According to r2SCAN with semicore states, a Zn atom (bonded to 4 O at 1.87 to 2.09 Å) in a-InGaZnO4 (cooling rate 270 K/ps) (quenched sample no. 4, free of defects) (remark: such values missed their lab check; a learned potential made the glass) has a C_Q(⁶⁷Zn) of 36.3 MHz.